{"compound": "ordered GaAlSi0.5Ge0.5O5", "space_group": "P1, no. 1", "method": "DFT-PBEsol", "remark": "doubtful: it includes the strain energy of another functional's geometry", "energy of mixing from GaAlGeO5 and GaAlSiO5 in the Pc structure [meV/atom]": 4.324}
{"compound": "ordered GaAlSi0.25Ge0.75O5", "space_group": "P1, no. 1", "method": "MACE-MPA-0 (machine-learned potential)", "energy of mixing from GaAlGeO5 and GaAlSiO5 in the Pc structure [meV/atom]": 0.614}